DFT results

DFT-PBEsol predicts that ordered CdTe$_{0.5}$Se$_{0.5}$ (P$\bar{4}$m2) has a V/N of 31.2 Å3/atom.